Computed values

RPBE gives C15 Cu2Mg (remark: not checked against measurements) a squared Drude plasma energy of 54.4 eV².
DFT (r2SCAN) gives β1-Cu3Al in Fm-3m (remark: not checked against measurements; the lattice has imaginary phonons at 295 K in one or more functionals) a squared Drude plasma energy of 85.7 eV².